r²SCAN gives BaMg6Ag4 (P-6m2) (+2.25% shear strain between [11-20] and [0001]) a mean distance to the nearest neighbour of 2.872 Å, a shortest distance from Ag to its first shell of neighbours of 2.738 Å and a longest distance from Ag to its first shell of neighbours of 2.958 Å.